First-principles data

Within EAM (force field), AlW₂Mo₃ (space group Pm, no. 6) ((100) in-plane biaxial strain of -1%) is found to have a cell volume per atom of 16.0 Å^3/atom.
PbSi₂C₃ (space group I4̄m2, no. 119) was studied in DFT-PBEsol, where its cell volume per atom equals 12.5 Å^3/atom.